Computed values

At the r2SCAN+SOC level, C40 niobium disilicide (P6_422) shows a density of states within about 0.2 eV of the Fermi level of 0.351 states/eV per atom. At the DFT-PBEsol level, a (110) slab of zircon-type ytterbium vanadate (9.9 Å thick) shows a density of states within about 0.2 eV of the Fermi level of 1.432 states/eV per atom, a spin polarisation near the Fermi level of -99.61 % and a largest spin moment on one atom of 0.820 μB. At the DFT (LDA) level, a (100) slab of Pd3Se2 (Cmcm) (7.1 Å thick) (remark: doubtful) shows a density of states within about 0.2 eV of the Fermi level of 0.540 states/eV per atom. According to r2SCAN+SOC, CuSn4 (P4/nbm) has a density of states within about 0.2 eV of the Fermi level of 0.412 states/eV per atom.